AgBeNaSe4Si [#82], under uniaxial strain of -0.8% in the [110] direction by PBEsol (remark: without LO-TO splitting) → highest phonon wavenumber at q = 0 (without LO–TO splitting) 502 cm⁻¹